amorphous SiO₂ surface with an OH density of 4.1 nm⁻², reaction O-[C3H9Si]* + Ru(EtCp)(dmpd) → O-Ru(EtCp)* + [C3H9Si]dmpd (Ru(EtCp)(dmpd) = (2,4-dimethylpentadienyl)(ethylcyclopentadienyl)ruthenium) at a full inhibitor layer of (dimethylamino)trimethylsilane (bound by SiMe3(NMe2) + H* → SiC3H9* + C2H7N; 2.8 per nm²), less one molecule per cell,, 1.45 nm² supercell, gas pressure 10 Pa | transition-state theory on HSE06-D3(BJ)//r²SCAN+rVV10 (remark: not checked against measurements; a higher saddle may lie on the way; from a constrained structure, not a true saddle; one patch of a glass that a learned potential made; the slab has a lower form; with estimated vibrations) | log10 of the forward rate constant from the adsorbed state (s⁻¹) at 250 °C -15.2
amorphous Si₃N₄ with 4.3×10¹⁴ cm⁻² NH₂ and 4.3×10¹⁴ cm⁻² NH, reaction N-H* + butanal → N-(butanal·H)*, 1.16 nm² supercell, gas pressure 10 Pa | transition-state theory on optB88-vdW//r²SCAN+rVV10 (remark: r2SCAN+rVV10 missed its lab check on sticking probabilities; its edge-sharing tetrahedra may be unusually reactive; one patch of a glass that a learned potential made; the slab has a lower form; with estimated vibrations) | log10 of the forward rate constant from the adsorbed state (s⁻¹) at 250 °C 3.9
pristine (100) surface of TiN, reaction Ru(tmm)(CO)3 → Ru(tmm)(CO)2* + CO* (Ru(tmm)(CO)3 = tricarbonyl(trimethylenemethane)ruthenium) at a full inhibitor layer of 1,2,4-triazole (bound by triazole → C2H2N3* + ½ H2; 5.6 per nm²), 1.78 nm² supercell, gas pressure 10 Pa | transition-state theory on rev-vdW-DF2//r²SCAN+rVV10 (remark: not checked against measurements; from a constrained structure, not a true saddle; with estimated vibrations) | log10 of the forward rate constant from the adsorbed state (s⁻¹) at 250 °C -30.0
amorphous Al2O3 with 7.2 OH per nm², reaction O-[C3H9Si]* + HfCl4 → O-HfCl3* + [C3H9Si]Cl at a full inhibitor layer of (dimethylamino)trimethylsilane (bound by SiMe3(NMe2) + H* → SiC3H9* + C2H7N; 2.7 per nm²), less one molecule per cell,, 1.11 nm² cell, gas at 10 Pa | transition-state theory on rev-vdW-DF2//r²SCAN+rVV10 (remark: not checked against measurements; one patch of a glass that a learned potential made; the slab has a lower form; with estimated vibrations) | log10 of the forward rate constant from the adsorbed state (s⁻¹) at 250 °C -3.6
amorphous HfO₂ surface with an OH density of 6.7 nm⁻², reaction O-[C6H11]* + HfCp(NMe2)3 → O-Hf(C5H5)(NMe2)2* + [C6H11]NMe2 (HfCp(NMe2)3 = (cyclopentadienyl)tris(dimethylamido)hafnium) at a full inhibitor layer of 3-hexyne (bound by hexyne + H* → C6H11*; 2.5 per nm²), 1.19 nm² supercell, gas pressure 10 Pa | transition-state theory on optB88-vdW//r²SCAN+rVV10 (remark: not checked against measurements; a higher saddle may lie on the way; an unconfirmed saddle; one patch of a glass that a learned potential made; with estimated vibrations) | log10 of the forward rate constant from the adsorbed state (s⁻¹) at 250 °C -14.9
clean (0001) surface of ruthenium, reaction [C4H7O]* + Ru(chd)(CO)3 → [C4H7O]Ru(chd)(CO)2* + CO (Ru(chd)(CO)3 = tricarbonyl(1,3-cyclohexadiene)ruthenium) at a full inhibitor layer of butanal (bound by butanal → C4H7O* + ½ H2; 3.8 per nm²), less one molecule per cell,, 1.57 nm² supercell, gas pressure 10 Pa | transition-state theory on rev-vdW-DF2//r²SCAN+rVV10 (remark: not checked against measurements; from a constrained structure, not a true saddle; the top may be a constrained point on the way into the layer; with estimated vibrations) | log10 of the forward rate constant from the adsorbed state (s⁻¹) at 250 °C 5.8
clean (110) surface of tungsten, reaction HfCp(NMe2)3 → Hf(C5H5)(NMe2)2* + NMe2* (HfCp(NMe2)3 = (cyclopentadienyl)tris(dimethylamido)hafnium) at a full inhibitor layer of (dimethylamino)trimethylsilane (bound by SiMe3(NMe2) → SiC5H14N* + ½ H2; 2.0 per nm²), 1.48 nm² supercell, gas pressure 10 Pa | transition-state theory on rev-vdW-DF2//r²SCAN+rVV10 (remark: not checked against measurements; from a constrained structure, not a true saddle; the inhibitors move aside, over an unknown barrier; with estimated vibrations) | log10 of the forward rate constant from the adsorbed state (s⁻¹) at 250 °C -19.5
amorphous TiO₂ surface with an OH density of 4.1 nm⁻², reaction O-[C6H11]* + HfCl4 → O-HfCl3* + [C6H11]Cl at a full inhibitor layer of 3-hexyne (bound by hexyne + H* → C6H11*; 2.7 per nm²), 1.46 nm² supercell, gas pressure 10 Pa | transition-state theory on rev-vdW-DF2//r²SCAN+rVV10 (remark: not checked against measurements; an unconfirmed saddle; one patch of a glass that a learned potential made; with estimated vibrations) | log10 of the forward rate constant from the adsorbed state (s⁻¹) at 250 °C -6.3
clean (110) surface of molybdenum, reaction [C5H14NSi]* + SiH2(NEt2)2 → NEt2* + [C5H14NSi]SiH2(NEt2)* (SiH2(NEt2)2 = bis(diethylamino)silane) at a full inhibitor layer of (dimethylamino)trimethylsilane (bound by SiMe3(NMe2) → SiC5H14N* + ½ H2; 2.0 per nm²), 1.54 nm² supercell, gas pressure 10 Pa | transition-state theory on rev-vdW-DF2//r²SCAN+rVV10 (remark: not checked against measurements; from a constrained structure, not a true saddle; with estimated vibrations) | log10 of the forward rate constant from the adsorbed state (s⁻¹) at 250 °C -20.0